Computed values

With r2SCAN, we obtain for the lanthanum platinum zinc germanide La₂Pt₃ZnGe₄ (P4̄m2, tetragonal) an EFG tensor eigenvalue V_zz for La of 4.67 ×10²¹ V/m², an asymmetry parameter η of the La EFG tensor of 0.67, a magnitude of e²qQ/h at the La site of 23.3 MHz, a highest nuclear quadrupole resonance frequency of lanthanum of 4.74 MHz, an EFG tensor eigenvalue V_zz for Zn of -3.27 ×10²¹ V/m² and an asymmetry parameter η of the Zn EFG tensor of 0.00.